Calculated properties

Q: What does MACE-MPA-0 (machine-learned potential) give for Ni3Co2Si10 (R-3m, No. 166)?
A: The lowest optical phonon at the zone centre (negative if imaginary) is 62.56 cm⁻¹.

Task: estimate the PBE+D3(BJ) result for AlBN2 (P-6m2, No. 187) (remark: doubtful).
Answer: lowest optical phonon at the zone centre (negative if imaginary) -79.82 cm⁻¹

Q: What does DFT (PBEsol) give for LiCsO (Cmcm, No. 63)?
A: The lowest optical phonon at the zone centre (negative if imaginary) is 55.42 cm⁻¹ and the mean electronic relative permittivity is 3.078.

Task: estimate the GFN1-xTB (tight binding) result for GeSi2 (Imma) (at 3 GPa).
Answer: lowest optical phonon at the zone centre (negative if imaginary) 81.68 cm⁻¹

Q: What does MACE-MPA-0 (machine-learned potential) give for SnTiPb2O6 (I4mm, No. 107)?
A: The lowest optical phonon at the zone centre (negative if imaginary) is -73.72 cm⁻¹.

Q: What does DFT-LDA give for Cd2AsBr (R3m)?
A: The lowest optical phonon at the zone centre (negative if imaginary) is 28.98 cm⁻¹.

Task: estimate the PET-OMat-S (machine-learned potential) result for NbC (P-6m2) (on the lattice of WC).
Answer: lowest optical phonon at the zone centre (negative if imaginary) 506.1 cm⁻¹

Q: What does DFT-LDA give for hexagonal close-packed Ti (+0.5% uniaxial strain along [1-100])?
A: The lowest optical phonon at the zone centre (negative if imaginary) is 107.0 cm⁻¹.

Task: estimate the SevenNet-0+D3(BJ) (machine-learned potential) result for MoWS4 (P-6m2, No. 187) (at 1 GPa).
Answer: lowest optical phonon at the zone centre (negative if imaginary) 31.20 cm⁻¹

Q: What does DFT-LDA give for AlScP2 (P3m1, No. 156)?
A: The lowest optical phonon at the zone centre (negative if imaginary) is 69.27 cm⁻¹.

Task: estimate the r2SCAN meta-GGA result for Al4GaPAs4 (R3m, No. 160) (-1% biaxial strain in the (0001) plane).
Answer: lowest optical phonon at the zone centre (negative if imaginary) 52.54 cm⁻¹, mean electronic relative permittivity 8.492 and long-wavelength refractive index (mean over directions) 2.914

Q: What does MACE-MPA-0 (machine-learned potential) give for AlNi6Cr (P4/mmm, No. 123)?
A: The lowest optical phonon at the zone centre (negative if imaginary) is 136.7 cm⁻¹.